DFT (PBEsol) run on Bi_3 cluster on the clean RuO2(110) surface, lowest-energy flat-lying configuration (remark: the slab's magnetism may be an artefact) finished: shortest Bi-Bi bond length in the cluster = 3.10 Å, d_min(O_surf) = 2.17 Å, total Bader charge of the cluster = 2.15 e, Hirshfeld-partitioned net spin moment on the supported cluster = 0.0 μB, E_adh (vs. isolated cluster at its as-adsorbed geometry, positive if bound) = 4.84 eV
DFT (PBEsol) run on Bi_2 cluster on the clean RuAl(110) surface, most stable three-dimensional or standing geometry finished: shortest Bi-Bi bond length in the cluster = 2.74 Å, d_min(Ru_surf) = 2.69 Å, total Bader charge of the cluster = 0.06 e, Hirshfeld-partitioned net spin moment on the supported cluster = 0.7 μB, E_adh (vs. isolated cluster at its as-adsorbed geometry, positive if bound) = 2.11 eV
r2SCAN+rVV10 run on Bi_4 cluster on the clean TaC(100) surface, most stable three-dimensional or standing geometry finished: shortest Bi-Bi bond length in the cluster = 2.97 Å, d_min(Ta_surf) = 2.98 Å, total Bader charge of the cluster = -0.38 e, Hirshfeld-partitioned net spin moment on the supported cluster = 0.0 μB, E_adh (vs. isolated cluster at its as-adsorbed geometry, positive if bound) = 3.54 eV
r2SCAN+rVV10 run on 6-atom bismuth cluster supported on clean CoSi2(111) with Si-Co-Si trilayer termination, most stable three-dimensional or standing geometry finished: shortest Bi-Bi bond length in the cluster = 3.00 Å, d_min(Co_surf) = 2.66 Å, total Bader charge of the cluster = 0.67 e, Hirshfeld-partitioned net spin moment on the supported cluster = 0.0 μB, E_adh (vs. isolated cluster at its as-adsorbed geometry, positive if bound) = 12.39 eV
r2SCAN+rVV10 run on a 6-atom Bi cluster on bare MgO(100), lowest flat-lying form (remark: the flat form isn't level) finished: shortest Bi-Bi bond length in the cluster = 2.88 Å, d_min(O_surf) = 2.47 Å, total Bader charge of the cluster = -0.23 e, Hirshfeld-partitioned net spin moment on the supported cluster = 0.1 μB, E_adh (vs. isolated cluster at its as-adsorbed geometry, positive if bound) = 2.22 eV
r2SCAN+rVV10 run on adsorbed Bi cluster of size n = 3 on an isolated MoS2 monolayer with a 1/16 fraction of S vacancies in its top S plane, lowest-energy flat-lying configuration (remark: the flat form isn't level) finished: shortest Bi-Bi bond length in the cluster = 2.88 Å, d_min(S_surf) = 2.99 Å, total Bader charge of the cluster = 0.59 e, Hirshfeld-partitioned net spin moment on the supported cluster = 0.0 μB, E_adh (vs. isolated cluster at its as-adsorbed geometry, positive if bound) = 1.52 eV
r2SCAN+rVV10 run on a 3-atom Bi cluster on bare ZrN(100), lowest flat-lying form finished: shortest Bi-Bi bond length in the cluster = 2.99 Å, d_min(Zr_surf) = 3.14 Å, total Bader charge of the cluster = -1.23 e, Hirshfeld-partitioned net spin moment on the supported cluster = 0.0 μB, E_adh (vs. isolated cluster at its as-adsorbed geometry, positive if bound) = 4.49 eV
r2SCAN+rVV10 run on supported Bi_4 cluster on W(110) with a half-monolayer (2×1) adlayer of O in 3-fold hollows, lowest-energy flat-lying configuration (remark: the flat form isn't level) finished: shortest Bi-Bi bond length in the cluster = 3.03 Å, d_min(O_surf) = 2.25 Å, total Bader charge of the cluster = 0.51 e, Hirshfeld-partitioned net spin moment on the supported cluster = 0.0 μB, E_adh (vs. isolated cluster at its as-adsorbed geometry, positive if bound) = 6.30 eV
r2SCAN+rVV10 run on 1T-PtSe2-monolayer-supported Bi4 cluster, most stable three-dimensional or standing geometry finished: shortest Bi-Bi bond length in the cluster = 2.99 Å, d_min(Se_surf) = 3.64 Å, total Bader charge of the cluster = 0.24 e, Hirshfeld-partitioned net spin moment on the supported cluster = 0.0 μB, E_adh (vs. isolated cluster at its as-adsorbed geometry, positive if bound) = 0.79 eV